DFT results

Crystal	Case	Theory	Remark	Quadrupole coupling C_Q of ¹⁷O [MHz]	Field-gradient asymmetry η
InGaZnO₄ in the amorphous phase	O atom (bonded to 2 In and 1 Zn; 2.61 Å from the defect) at interstitial H (charge -1; as H on metal; nearest metals In at 1.8 Å, In at 2.0 Å, Ga at 3.0 Å, Ga at 3.0 Å and In at 3.1 Å)	r2SCAN meta-GGA	such values missed their lab check; a learned potential made the glass; usually not the lowest form at this charge; includes a lasting rearrangement of the glass	5.47	0.45